First-principles data

crystal; system; method; r_min(Ga–Mo) measured from the solute [angstrom]; Bader charge of solute Ga [e]; atomic volume of the Ga solute (Voronoi) [Å³]
Ga-doped Σ13 (431)[-111] symmetric tilt grain boundary in bcc Mo; solute at its minimum-energy site, area per solute 1.01 nm²; r²SCAN; 2.53; -0.44; 15.5